Relaxed structures from a DFT study of a Ga vacancy near the interface of SiO2 on the polar faces of GaN

They can include metastable forms and reference structures, such as a clean host or a free molecule. Learned potentials proposed many of the starting structures, and made any amorphous part.

A periodic cell (Ga78H6N75O73Si33, net moment 3 μB), relaxed in r2SCAN:
265
Lattice="11.4786 0 0 -0.4415 11.4701 0 0.483 -0.349 25.1699" pbc="T T T"
N 2.292 8.86 0.426
N 8.45 7.214 0.504
N 4.584 11.124 0.594
N 9.371 4.192 0.691
N 6.239 4.892 0.736
N 3.212 5.744 0.707
N 0.106 6.49 0.706
N 5.402 8.022 0.677
N 1.877 0.472 0.841
N 0.998 3.479 0.841
N 10.7 9.574 0.817
N 7.712 10.366 0.835
N 10.305 1.2 0.899
N 7.188 1.937 0.888
N 4.099 2.733 0.957
Ga 10.244 7.746 1.246
Ga 4.061 9.358 1.208
Ga 3.708 0.893 1.343
Ga 8.005 5.442 1.257
Ga 1.868 7.073 1.254
Ga 7.188 8.559 1.316
Ga 1.018 10.1 1.313
Ga 6.748 0.125 1.376
Ga 8.967 2.442 1.431
Ga 2.751 4.006 1.427
Ga 11.111 4.75 1.355
Ga 4.987 6.213 1.361
Ga 0.553 1.714 1.496
Ga 5.869 3.196 1.515
Ga 9.446 10.9 1.486
N 8.049 5.503 3.244
N 1.882 7.057 3.236
N 10.238 7.785 3.235
N 4.077 9.328 3.207
N 6.739 0.133 3.334
N 3.666 0.901 3.324
N 11.134 4.732 3.314
N 4.973 6.265 3.302
N 7.177 8.546 3.269
N 1.008 10.08 3.274
N 0.571 1.687 3.416
N 8.94 2.447 3.384
N 5.855 3.199 3.428
N 2.752 3.984 3.359
N 9.408 10.855 3.408
Ga 3.198 5.779 3.93
Ga 0.105 6.532 3.898
Ga 8.495 7.268 3.923
Ga 5.397 8.061 3.904
Ga 2.336 8.824 3.923
Ga 10.729 9.548 3.942
Ga 1.9 0.385 3.96
Ga 10.276 1.179 4.021
Ga 7.178 1.91 4.004
Ga 4.071 2.689 3.997
Ga 0.987 3.483 3.993
Ga 9.363 4.249 3.959
Ga 6.306 5.004 3.965
Ga 7.624 10.328 3.956
Ga 4.531 11.089 3.953
N 1.884 0.385 5.914
N 7.162 1.926 5.942
N 4.066 2.704 5.949
N 0.985 3.468 5.926
N 9.357 4.251 5.913
N 6.297 5.008 5.911
N 3.208 5.768 5.873
N 0.109 6.527 5.872
N 8.491 7.278 5.885
N 5.407 8.059 5.881
N 2.337 8.831 5.881
N 10.731 9.56 5.897
N 7.622 10.334 5.908
N 4.537 11.097 5.912
N 10.273 1.168 5.968
Ga 8.928 2.457 6.536
Ga 11.135 4.736 6.528
Ga 4.969 6.286 6.527
Ga 1.892 7.043 6.494
Ga 10.251 7.794 6.535
Ga 7.163 8.552 6.533
Ga 9.398 10.822 6.543
Ga 6.744 0.135 6.559
Ga 3.643 0.898 6.551
Ga 0.584 1.676 6.561
Ga 5.847 3.228 6.554
Ga 2.739 4.004 6.554
Ga 8.039 5.516 6.589
Ga 4.102 9.315 6.592
Ga 1.004 10.082 6.567
N 4.923 6.071 8.447
N 1.905 7.04 8.423
N 6.76 0.153 8.518
N 3.631 0.924 8.501
N 0.596 1.668 8.52
N 8.914 2.456 8.467
N 5.838 3.235 8.508
N 2.699 4.014 8.5
N 11.129 4.712 8.474
N 10.242 7.793 8.495
N 7.368 8.614 8.456
N 4.022 9.408 8.511
N 0.985 10.093 8.543
N 9.42 10.817 8.497
N 8.024 5.505 8.562
Ga 10.261 1.176 9.018
Ga 0.144 6.516 9.002
Ga 7.16 1.952 9.136
Ga 4.039 2.74 9.066
Ga 9.367 4.217 9.134
Ga 2.32 8.789 9.122
Ga 4.543 11.141 9.109
Ga 1.901 0.391 9.214
Ga 0.962 3.455 9.186
Ga 3.176 5.785 9.197
Ga 8.492 7.262 9.23
Ga 10.727 9.542 9.207
Ga 7.652 10.369 9.187
Ga 6.278 4.988 9.272
N 10.23 1.178 10.897
N 0.226 6.512 10.868
N 3.983 2.753 10.954
N 7.127 1.946 11.086
N 9.352 4.204 11.075
N 3.227 5.76 11.118
N 2.369 8.783 11.065
N 7.739 10.359 11.13
N 4.544 11.145 11.091
N 0.895 3.423 11.212
N 8.511 7.262 11.198
N 1.926 0.397 11.278
N 6.216 4.944 11.275
N 10.791 9.481 11.253
Ga 4.142 9.314 11.355
Ga 11.103 4.837 11.611
N 5.492 8.043 11.636
Ga 6.792 0.148 11.711
Ga 3.746 1.028 11.724
Ga 0.434 1.564 11.706
Ga 8.921 2.411 11.673
Ga 5.718 3.101 11.736
Ga 10.359 7.59 11.678
Ga 9.542 10.904 11.69
Ga 2.71 3.986 11.801
Ga 8.018 5.441 11.793
Ga 1.896 7.002 11.791
Ga 1.11 10.022 11.909
Ga 4.9 6.209 12.024
Ga 7.324 8.626 11.952
O 10.636 6.039 13.064
O 10.956 0.327 13.196
O 4.893 2.042 13.212
H 2.719 3.945 13.327
H 1.679 6.941 13.299
O 8.956 2.016 13.442
O 6.672 -0.161 13.456
O 8.19 5.303 13.581
O 7.511 8.972 13.736
O 1.482 9.76 13.657
O 4.796 6.28 13.855
Si 9.835 0.95 14.269
Si 9.614 5.583 14.259
Si 7.101 10.383 14.438
Si 4.972 2.429 14.815
O 8.503 11.169 14.804
O 6.079 3.633 14.879
O 3.189 8.078 14.907
Si 2.399 9.492 14.94
O 10.154 4.262 14.99
O 3.551 10.648 14.966
Si 3.924 6.663 15.164
O 3.524 2.931 15.329
O 9.63 6.839 15.283
O 2.789 5.501 15.377
O 10.604 1.693 15.478
O 5.436 1.203 15.75
O 0.992 3.503 15.716
O 6.108 10.245 15.726
Si 10.904 3.214 15.96
Si 2.503 4.019 15.959
O 7.374 5.849 16.039
Si 4.74 11.084 15.985
Si 6.788 4.318 16.171
O 1.538 9.555 16.296
Si 8.525 6.95 16.446
O 4.78 6.792 16.574
O 7.916 3.303 16.716
O 8.188 8.526 16.668
O 10.503 9.876 16.86
O 5.631 4.443 17.306
O 10.359 3.351 17.497
O 2.661 4.077 17.544
Si 0.5 9.591 17.505
Si 9.025 9.654 17.496
O 4.231 10.809 17.494
O 8.113 10.977 17.692
Si 5.277 5.929 17.878
O 9.124 6.469 17.871
Si 8.826 3.205 18.065
O 0.524 8.169 18.303
O 0.921 10.795 18.526
O 6.611 6.429 18.701
O 8.574 1.821 18.842
Si 2.755 4.857 18.937
O 4.076 5.803 18.946
Si 4.875 -0.171 19.025
Si 8.009 0.317 19.003
O 9.376 9.192 19.016
O 8.364 4.365 19.108
Si 8.147 5.974 19.071
O 6.418 0.279 19.151
O 1.463 5.801 19.185
O 3.989 1.167 19.279
Si 0.999 7.298 19.589
O 2.886 3.661 19.994
O 4.023 10.054 20.007
Si 1.195 -0.142 20.057
O 2.28 8.039 20.236
O 1.645 1.396 20.288
Si 3.121 2.099 20.296
O 8.145 11.073 20.348
Si 9.434 10.104 20.363
O 8.611 6.631 20.463
O 10.692 11.11 20.47
O 11.245 7.13 20.651
Si 2.87 9.374 20.938
O 1.671 10.453 21.053
Si 9.786 7.367 21.301
O 9.501 8.954 21.483
O 3.961 2.188 21.67
O 5.35 0.034 22.324
O 3.245 8.934 22.465
Si 4.834 1.47 22.803
O 9.672 6.756 22.825
O 5.733 8.957 23.392
O 4.915 4.465 23.498
O 11.061 4.585 23.529
O 2.322 5.045 23.548
O 1.118 7.648 23.495
O 6.049 2.234 23.57
O 9.772 2.227 23.607
O 8.36 4.415 23.62
O 6.975 6.563 23.644
O 1.118 1.194 23.72
O 7.785 -0.246 23.793
O 4.276 6.908 23.788
O 8.319 8.638 23.82
Si 2.282 8.705 23.771
Ga 5.598 10.695 23.772
O 9.91 10.655 23.816
O 3.698 1.027 23.945
Ga 0.755 5.899 23.914
Si 8.529 7.053 23.933
O 1.631 10.202 23.864
Si 9.787 3.767 24.035
Ga 6.601 4.004 23.957
Ga 10.853 0.896 24.095
Si 3.772 5.382 24.079
Si 5.734 7.558 24.075
Si 2.306 0.28 24.25
Si 8.443 10.172 24.234
H 7.643 1.557 25.031
H 1.488 3.075 24.987
H 11.129 9.346 24.97
H 4.662 2.408 25.112

A periodic cell (Ga78H6N75O73Si33, charge -3), relaxed in r2SCAN:
265
Lattice="11.4786 0 0 -0.4415 11.4701 0 0.483 -0.349 25.1699" pbc="T T T"
N 2.29 8.887 0.405
N 8.456 7.247 0.485
N 4.591 11.151 0.571
N 9.376 4.22 0.664
N 6.246 4.92 0.706
N 3.216 5.77 0.684
N 0.106 6.515 0.69
N 5.408 8.053 0.654
N 1.884 0.502 0.822
N 1.004 3.51 0.824
N 10.707 9.606 0.795
N 7.72 10.392 0.799
N 10.311 1.228 0.878
N 7.196 1.965 0.856
N 4.107 2.764 0.931
Ga 4.067 9.386 1.21
Ga 3.718 0.925 1.344
Ga 8.011 5.472 1.257
Ga 1.87 7.097 1.255
Ga 10.251 7.779 1.251
Ga 7.192 8.589 1.32
Ga 1.021 10.131 1.32
Ga 6.758 0.156 1.369
Ga 8.971 2.472 1.426
Ga 2.759 4.035 1.427
Ga 11.114 4.777 1.36
Ga 4.993 6.242 1.356
Ga 0.56 1.747 1.494
Ga 5.878 3.226 1.504
Ga 9.45 10.927 1.481
N 8.059 5.538 3.221
N 1.889 7.09 3.21
N 10.247 7.822 3.216
N 7.186 8.58 3.247
N 4.085 9.361 3.181
N 6.75 0.169 3.304
N 3.677 0.938 3.3
N 2.764 4.022 3.343
N 11.142 4.768 3.3
N 4.984 6.298 3.275
N 1.014 10.116 3.261
N 0.58 1.725 3.398
N 8.95 2.483 3.36
N 5.869 3.235 3.401
N 9.414 10.891 3.386
Ga 3.214 5.822 3.942
Ga 0.115 6.572 3.907
Ga 8.502 7.305 3.937
Ga 5.408 8.092 3.932
Ga 2.347 8.854 3.926
Ga 1.914 0.424 3.961
Ga 10.283 1.214 4.021
Ga 7.187 1.946 4.008
Ga 4.089 2.729 3.999
Ga 1 3.522 4.001
Ga 9.369 4.285 3.967
Ga 6.314 5.044 3.977
Ga 10.732 9.584 3.954
Ga 7.627 10.36 3.965
Ga 4.544 11.121 3.953
N 1.902 0.433 5.894
N 10.287 1.212 5.946
N 7.181 1.969 5.926
N 4.092 2.751 5.926
N 1.002 3.512 5.919
N 9.374 4.287 5.901
N 6.317 5.048 5.89
N 3.22 5.823 5.853
N 0.118 6.575 5.856
N 8.507 7.314 5.866
N 5.421 8.097 5.857
N 2.344 8.862 5.853
N 10.733 9.602 5.889
N 7.627 10.38 5.881
N 4.552 11.143 5.88
Ga 3.671 0.943 6.548
Ga 8.942 2.495 6.549
Ga 11.147 4.792 6.529
Ga 1.905 7.082 6.515
Ga 6.755 0.173 6.565
Ga 0.594 1.715 6.562
Ga 5.873 3.282 6.578
Ga 2.774 4.066 6.554
Ga 8.046 5.562 6.597
Ga 4.991 6.33 6.623
Ga 10.251 7.832 6.563
Ga 7.168 8.593 6.611
Ga 4.123 9.348 6.621
Ga 1.026 10.118 6.552
Ga 9.387 10.868 6.551
N 1.908 7.077 8.437
N 6.774 0.193 8.501
N 3.654 1.009 8.478
N 0.606 1.715 8.513
N 8.941 2.497 8.47
N 5.891 3.255 8.511
N 2.725 4.071 8.47
N 11.14 4.776 8.461
N 8.047 5.544 8.549
N 4.96 6.169 8.464
N 10.282 7.829 8.514
N 7.321 8.649 8.452
N 3.991 9.488 8.475
N 0.985 10.151 8.496
N 9.416 10.909 8.479
Ga 10.271 1.22 9.043
Ga 4.075 2.817 9.043
Ga 0.166 6.563 9.05
Ga 1.946 0.424 9.147
Ga 7.18 1.973 9.144
Ga 1.008 3.533 9.104
Ga 9.376 4.27 9.134
Ga 2.352 8.852 9.09
Ga 10.724 9.635 9.12
Ga 4.545 11.159 9.075
Ga 6.243 5.088 9.237
Ga 3.283 5.865 9.176
Ga 8.414 7.356 9.169
Ga 7.634 10.331 9.153
N 4.029 2.808 10.934
N 10.289 1.224 10.954
N 0.165 6.561 10.969
N 2.374 8.828 11.032
N 7.168 1.971 11.105
N 0.974 3.509 11.077
N 9.386 4.223 11.059
N 3.239 5.818 11.116
N 10.817 9.61 11.129
N 7.738 10.392 11.105
N 4.556 11.169 11.051
N 1.972 0.441 11.249
N 8.502 7.32 11.195
N 6.252 5.001 11.289
Ga 4.206 9.286 11.302
Ga 0.558 1.698 11.444
Ga 10.308 7.805 11.397
Ga 11.138 4.816 11.644
Ga 6.792 0.155 11.686
Ga 3.803 1.067 11.674
Ga 8.954 2.447 11.72
Ga 5.763 3.165 11.697
N 5.482 8.089 11.701
Ga 9.506 10.924 11.71
Ga 2.757 4.057 11.764
Ga 8.066 5.484 11.773
Ga 1.912 7.059 11.795
Ga 1.129 10.059 11.854
Ga 4.932 6.324 12.027
Ga 7.239 8.664 11.956
O 4.884 2.042 13.189
O 10.689 -0.034 13.336
H 2.653 3.914 13.284
H 1.721 6.988 13.304
O 6.638 -0.134 13.447
O 11.092 5.285 13.396
O 9.024 2.02 13.49
O 8.404 5.243 13.533
O 1.423 9.688 13.617
O 7.621 9.082 13.728
O 4.727 6.13 13.888
Si 9.756 0.849 14.334
Si 9.796 5.316 14.323
Si 7.041 10.406 14.447
Si 4.944 2.389 14.784
O 6.119 3.525 14.908
Si 2.339 9.419 14.893
O 3.186 8.038 14.956
O 3.433 10.626 14.957
O 8.716 -0.172 15.057
Si 3.889 6.591 15.167
O 3.497 2.931 15.284
O 9.753 6.68 15.257
O 9.91 4.107 15.388
O 10.663 1.549 15.497
O 2.7 5.488 15.46
O 5.338 1.15 15.745
O 5.979 10.154 15.681
O 0.929 3.455 15.822
Si 4.645 11.028 15.948
Si 2.457 3.973 15.958
O 7.443 5.695 16.039
Si 10.867 3.037 16.092
Si 6.825 4.183 16.204
O 1.457 9.465 16.253
Si 8.62 6.792 16.392
O 4.77 6.704 16.59
O 8.225 8.363 16.631
O 7.863 3.119 16.843
O 10.444 9.842 16.893
O 5.646 4.354 17.316
O 2.717 3.955 17.542
Si 0.459 9.55 17.48
Si 8.963 9.534 17.483
O 4.152 10.753 17.475
O 10.357 3.037 17.663
O 8.002 10.815 17.747
Si 5.29 5.838 17.87
O 9.167 6.332 17.86
Si 8.799 3.029 18.164
O 0.497 8.154 18.334
O 0.917 10.77 18.477
O 6.635 6.326 18.698
Si 2.756 4.779 18.906
Si 4.784 -0.224 18.996
O 8.486 1.67 18.975
O 4.099 5.693 18.964
O 9.314 9.054 19.004
Si 7.921 0.164 19.057
O 1.467 5.747 19.08
Si 8.174 5.866 19.055
O 6.332 0.162 19.195
O 3.933 1.142 19.236
O 8.385 4.256 19.162
Si 0.996 7.218 19.559
Si 1.131 -0.22 20.015
O 2.779 3.603 20.001
O 3.896 10.031 19.997
O 2.289 7.915 20.238
O 1.63 1.288 20.331
Si 3.079 2.047 20.284
Si 9.398 9.995 20.326
O 10.599 11.079 20.342
O 8.631 6.551 20.446
O 8.055 10.886 20.389
O 11.266 6.992 20.639
Si 2.787 9.294 20.926
O 1.505 10.279 21.013
Si 9.811 7.278 21.284
O 9.594 8.876 21.456
O 3.97 2.167 21.622
O 5.339 0.027 22.321
O 3.212 8.915 22.45
Si 4.84 1.475 22.778
O 9.671 6.726 22.824
O 5.738 8.973 23.361
O 6.06 2.251 23.515
O 4.907 4.47 23.482
O 11.071 4.596 23.503
O 2.325 5.091 23.518
O 1.087 7.683 23.496
O 9.791 2.249 23.574
O 8.358 4.406 23.582
O 6.989 6.591 23.628
O 1.124 1.219 23.695
O 7.789 -0.23 23.751
O 4.297 6.92 23.762
Si 2.263 8.728 23.777
O 8.348 8.667 23.767
O 1.648 10.241 23.832
Ga 5.603 10.707 23.774
O 9.915 10.689 23.772
O 3.696 1.07 23.919
Ga 6.6 4.019 23.947
Ga 0.75 5.922 23.916
Si 8.539 7.085 23.926
Si 9.791 3.786 24.018
Ga 10.862 0.922 24.091
Si 3.776 5.404 24.068
Si 5.744 7.582 24.063
Si 2.312 0.314 24.242
Si 8.453 10.199 24.207
H 11.138 9.372 24.949
H 7.655 1.584 25.001
H 1.492 3.108 24.971
H 4.656 2.44 25.087

A periodic cell (Ga78H6N75O73Si33, charge -2, net moment 1 μB), relaxed in r2SCAN:
265
Lattice="11.4786 0 0 -0.4415 11.4701 0 0.483 -0.349 25.1699" pbc="T T T"
N 2.29 8.887 0.408
N 8.455 7.245 0.488
N 4.591 11.151 0.572
N 9.376 4.22 0.672
N 6.245 4.921 0.712
N 3.215 5.772 0.69
N 0.106 6.516 0.693
N 5.408 8.052 0.657
N 1.884 0.503 0.825
N 1.004 3.51 0.828
N 10.706 9.605 0.798
N 7.721 10.392 0.803
N 10.311 1.228 0.881
N 7.195 1.966 0.861
N 4.107 2.765 0.935
Ga 1.869 7.099 1.248
Ga 10.25 7.779 1.245
Ga 4.066 9.387 1.201
Ga 3.718 0.925 1.335
Ga 8.011 5.472 1.253
Ga 7.194 8.589 1.313
Ga 1.021 10.132 1.313
Ga 6.758 0.154 1.362
Ga 8.972 2.471 1.423
Ga 2.758 4.036 1.424
Ga 11.114 4.778 1.355
Ga 4.993 6.242 1.352
Ga 0.559 1.746 1.489
Ga 5.878 3.226 1.502
Ga 9.45 10.927 1.477
N 8.059 5.538 3.226
N 1.889 7.09 3.213
N 10.246 7.822 3.218
N 7.187 8.581 3.248
N 4.083 9.363 3.182
N 6.75 0.169 3.306
N 3.676 0.939 3.3
N 2.763 4.022 3.347
N 11.142 4.769 3.303
N 4.984 6.3 3.281
N 1.014 10.117 3.26
N 0.58 1.726 3.399
N 8.949 2.483 3.364
N 5.869 3.235 3.406
N 9.414 10.891 3.388
Ga 3.209 5.822 3.929
Ga 0.113 6.573 3.9
Ga 8.503 7.306 3.93
Ga 5.409 8.1 3.911
Ga 2.344 8.857 3.917
Ga 10.732 9.585 3.946
Ga 4.543 11.124 3.944
Ga 1.913 0.424 3.954
Ga 10.284 1.214 4.015
Ga 7.188 1.944 4.002
Ga 4.088 2.726 3.991
Ga 0.997 3.521 3.994
Ga 9.369 4.285 3.961
Ga 6.316 5.042 3.963
Ga 7.628 10.362 3.958
N 1.901 0.433 5.893
N 10.287 1.213 5.946
N 7.18 1.97 5.927
N 4.091 2.749 5.927
N 1.002 3.514 5.919
N 9.371 4.289 5.903
N 6.312 5.051 5.894
N 3.223 5.823 5.858
N 0.121 6.575 5.857
N 8.506 7.315 5.868
N 5.423 8.107 5.855
N 2.341 8.862 5.851
N 10.733 9.603 5.887
N 7.627 10.38 5.882
N 4.551 11.144 5.878
Ga 3.668 0.939 6.543
Ga 8.943 2.495 6.544
Ga 2.77 4.056 6.538
Ga 11.147 4.792 6.525
Ga 4.993 6.347 6.528
Ga 1.899 7.087 6.509
Ga 1.022 10.121 6.547
Ga 9.39 10.87 6.545
Ga 6.753 0.173 6.56
Ga 0.594 1.714 6.557
Ga 5.872 3.275 6.561
Ga 8.052 5.564 6.593
Ga 10.255 7.834 6.554
Ga 7.18 8.598 6.601
Ga 4.111 9.359 6.605
N 4.948 6.096 8.431
N 1.907 7.082 8.438
N 6.766 0.196 8.5
N 3.657 0.995 8.478
N 0.611 1.72 8.511
N 8.936 2.499 8.468
N 5.877 3.283 8.506
N 2.749 4.08 8.466
N 11.147 4.778 8.46
N 10.279 7.834 8.508
N 7.295 8.626 8.456
N 4 9.455 8.467
N 0.987 10.153 8.497
N 9.409 10.901 8.476
N 8.051 5.548 8.553
Ga 10.268 1.218 9.039
Ga 7.18 1.974 9.146
Ga 4.074 2.795 9.053
Ga 1.009 3.533 9.11
Ga 9.388 4.265 9.136
Ga 0.155 6.568 9.052
Ga 2.346 8.86 9.102
Ga 10.725 9.638 9.125
Ga 4.546 11.137 9.081
Ga 1.943 0.426 9.156
Ga 3.21 5.856 9.205
Ga 8.432 7.361 9.176
Ga 7.626 10.325 9.153
Ga 6.309 5.047 9.287
N 10.286 1.226 10.945
N 4.029 2.806 10.938
N 0.168 6.564 10.968
N 2.373 8.83 11.041
N 7.164 1.974 11.101
N 0.977 3.508 11.08
N 9.389 4.223 11.057
N 3.241 5.821 11.118
N 10.816 9.61 11.131
N 7.737 10.389 11.099
N 4.553 11.165 11.055
N 8.507 7.32 11.194
N 1.971 0.443 11.252
N 6.258 4.998 11.294
Ga 4.198 9.291 11.344
Ga 10.313 7.806 11.415
Ga 0.55 1.693 11.46
Ga 6.793 0.155 11.688
Ga 3.802 1.065 11.687
Ga 8.954 2.447 11.721
Ga 5.76 3.154 11.723
Ga 11.14 4.817 11.65
N 5.487 8.076 11.65
Ga 9.504 10.928 11.709
Ga 2.756 4.052 11.773
Ga 8.08 5.488 11.786
Ga 1.906 7.065 11.809
Ga 1.123 10.064 11.868
Ga 4.934 6.325 12.047
Ga 7.238 8.663 11.955
O 4.889 2.047 13.19
O 10.707 -0.013 13.32
H 2.669 3.932 13.292
H 1.727 6.973 13.315
O 6.632 -0.145 13.442
O 11.085 5.312 13.39
O 9.015 2.013 13.483
O 8.402 5.237 13.537
O 1.422 9.682 13.621
O 7.606 9.071 13.723
O 4.731 6.134 13.888
Si 9.761 0.851 14.331
Si 9.795 5.323 14.331
Si 7.038 10.4 14.448
Si 4.947 2.393 14.793
O 6.122 3.529 14.904
O 3.189 8.037 14.943
Si 2.34 9.419 14.901
O 8.726 -0.186 15.036
O 3.437 10.625 14.95
Si 3.889 6.592 15.174
O 3.496 2.933 15.278
O 9.75 6.686 15.258
O 9.917 4.104 15.378
O 10.662 1.551 15.493
O 2.702 5.485 15.45
O 5.342 1.149 15.741
O 5.98 10.156 15.682
O 0.932 3.453 15.816
Si 2.457 3.973 15.962
O 7.444 5.7 16.034
Si 4.644 11.028 15.952
Si 10.87 3.037 16.094
Si 6.827 4.188 16.205
O 1.463 9.465 16.258
Si 8.617 6.798 16.397
O 4.77 6.706 16.589
O 8.225 8.37 16.629
O 7.867 3.124 16.838
O 10.449 9.84 16.889
O 5.643 4.357 17.31
O 2.718 3.959 17.543
Si 0.46 9.55 17.485
Si 8.968 9.537 17.484
O 4.145 10.757 17.474
O 10.358 3.039 17.66
O 8.01 10.821 17.741
Si 5.289 5.839 17.873
O 9.166 6.335 17.861
Si 8.799 3.031 18.164
O 0.499 8.152 18.334
O 0.916 10.77 18.48
O 6.636 6.327 18.695
Si 2.755 4.78 18.91
Si 4.784 -0.224 18.998
O 8.486 1.673 18.972
O 4.098 5.696 18.963
O 9.319 9.057 19.005
Si 7.924 0.165 19.053
O 1.466 5.747 19.081
Si 8.174 5.868 19.057
O 6.334 0.159 19.185
O 3.937 1.143 19.243
O 8.385 4.258 19.161
Si 0.996 7.218 19.561
Si 1.131 -0.219 20.019
O 2.782 3.604 20.002
O 3.9 10.03 19.997
O 2.288 7.915 20.241
O 1.63 1.29 20.334
Si 3.079 2.049 20.287
Si 9.398 9.997 20.328
O 8.63 6.551 20.449
O 8.055 10.887 20.386
O 10.601 11.079 20.35
O 11.266 6.995 20.642
Si 2.788 9.295 20.924
O 1.509 10.283 21.017
Si 9.81 7.281 21.283
O 9.586 8.877 21.46
O 3.964 2.171 21.631
O 5.342 0.033 22.317
O 3.213 8.918 22.451
Si 4.839 1.479 22.779
O 9.674 6.726 22.825
O 5.738 8.975 23.366
O 6.058 2.251 23.525
O 4.907 4.471 23.488
O 11.073 4.591 23.512
O 2.323 5.089 23.527
O 1.085 7.683 23.501
O 9.781 2.246 23.586
O 8.359 4.413 23.594
O 6.986 6.588 23.631
O 1.124 1.223 23.703
O 7.791 -0.229 23.76
O 4.294 6.921 23.767
Si 2.262 8.729 23.772
O 8.345 8.664 23.775
O 1.643 10.24 23.839
Ga 5.605 10.71 23.766
O 9.918 10.684 23.781
O 3.7 1.065 23.926
Ga 6.601 4.02 23.944
Ga 0.748 5.923 23.911
Si 8.539 7.08 23.924
Si 9.79 3.785 24.021
Ga 10.861 0.921 24.087
Si 3.775 5.405 24.069
Si 5.743 7.581 24.062
Si 2.312 0.314 24.242
Si 8.454 10.197 24.208
H 7.655 1.586 25.005
H 1.493 3.109 24.974
H 11.136 9.373 24.951
H 4.658 2.443 25.091
